DFT results

- Ti3Ga2 [C2/m]: PBEsol lattice constant a 7.634 Å, lattice constant b 4.411 Å, lattice constant c 5.275 Å, density 6.039 g/cm³, mean distance to the nearest neighbour 2.634 Å, mean distance from Ga to its 14 nearest neighbours 2.913 Å
- Tl2WCl4Br2(110) slab [C2/m], 11.4 Å film: PBEsol calculated band gap 0.00 eV